When aqueous-phase Si–Cl hydrolysis of SiCl(OH)2-Cl by H2O (3 further explicit waters, in pure water, associative path) is calculated with PBE0-D3(BJ)/SMD//B3LYP-D4 (remark: this method missed its lab check), the ΔG‡ at 25 °C (maximum rise in G from the reactants or any prior minimum) is 40.1 kJ/mol and the log10 of the Eyring rate constant per bond (s⁻¹) in pure water at 25 °C is 5.8.

We ran r²SCAN on interstitial O in amorphous In-Ga-Zn-O with an In:Ga:Zn atomic ratio of 5:1:6 (at a site where it rests at charge 0 as a peroxide ion, with O bonded to In at 2.20 Å, In at 2.28 Å, In at 2.55 Å, and O bonded to In at 2.23 Å, In at 2.28 Å, Zn at 2.40 Å) (remark: a learned potential made the glass; not checked against measurements, and a related check on crystals missed; a single hole may be bound too weakly; one site in one model; includes a lasting rearrangement of the glass) and found that its defect correlation energy U_eff is -0.94 eV.